DFT results

crystal	space group	case	method	remark	result
aminated monoclinic HfO₂(001) with surface densities of 3.8 bridging NH₂/nm² and 3.8 bridging OH/nm²	-	band of the scissor of NH2 bonded to two Hf (2 modes per cell) at the reacting site after the step N-H* + HfCl4 → N-HfCl3* + HCl, 1.1 nm² surface cell	rev-vdW-DF2	such values missed their lab check in r2SCAN+rVV10; the product may have lower forms	intensity-weighted mean harmonic frequency 1528 cm-1
GaN (gallium mononitride)	-	complex formed by a B substitutional on Ga and a Mn substitutional on Ga (B_Ga–Mn_Ga), charge -1, C1 symmetry, local vibrational mode: the 4th highest of 7, mainly a stretch of N-B, in a phonon gap	DFT (r2SCAN)	its lab check passed, but had no case like this	harmonic frequency 504 cm-1; harmonic wavenumber after ¹⁴N → ¹⁵N isotope substitution at an N site 1.71 Å from the defect B atom 498 cm-1
bixbyite diindium trioxide	-	complex formed by a N substitutional on O and a Ti substitutional on In (N_O–Ti_In), charge +3, C1 symmetry, further mode above the host's phonon bands: the highest of 2, largest on an O with 4 In as neighbours	DFT (r2SCAN)	-	harmonic frequency 648 cm-1
(1̄11)-oriented monoclinic ZrO₂ with a bare surface	-	band of the antisymmetric deformation of CH3 bonded to Si (mixed with the antisymmetric deformation of CH3 bonded to N; 7 modes per cell) at the reacting site after the step SiMe3(NMe2) → SiMe3* + NMe2*, 1.3 nm² surface cell	r2SCAN+rVV10	such values missed their lab check in r2SCAN+rVV10; the product may have lower forms	intensity-weighted mean harmonic frequency 1445 cm-1; ω_harm (D in place of H) 1041 cm-1
surface-hydroxylated α-Al₂O₃(0001) with bridge-bonded OH at an areal density of 15.3 nm⁻²	-	band of the O-H stretch of hydrogen-bonded OH bonded to two Al (the lower in wavenumber of 2 such; one mode per cell) at the reacting site after the step O-H* + O-HfCl3* → (O)2HfCl2* + HCl (earlier: HfCl4 binds at O-H and loses Cl as HCl), 1.4 nm² surface cell	rev-vdW-DF2	such values missed their lab check in r2SCAN+rVV10; the product may have lower forms	harmonic vibrational frequency 3464 cm-1
zinc-blende GaP	F-43m	N on P's site next to a vacancy of P, charge +3, Cs symmetry, local vibrational mode: the highest of 3, mainly a stretch of Ga-N	DFT (r2SCAN)	-	harmonic frequency 564 cm-1; ω_harm (64-site cell, 1 k-point) 573 cm-1; ν̃_harm (¹⁴N → ¹⁵N at the defect's N) 547 cm-1
Si(100)-(2×1)-H phase with all dimers doubly occupied as H–Si–Si–H	-	band of the B-H stretch of BH bonded to B and Si (one mode per cell) at the reacting site after the step Si-H* + B2H6 → Si-B2H5* + H2, 1.2 nm² surface cell	rev-vdW-DF2	the product may have lower forms	harmonic vibrational frequency 2550 cm-1
bare Ru(0001) surface	-	gain peak (mostly the scissor of CH2 bonded to three Ru) in the infrared difference spectrum (after less before, reacting groups only, field normal to the surface, 20 cm-1 line width) of the step Me* → CH2* + H* (earlier: Me is adsorbed alone), 1.0 nm² surface cell	r2SCAN+rVV10	such values missed their lab check in r2SCAN+rVV10; the product may have lower forms	harmonic vibrational frequency 1569 cm-1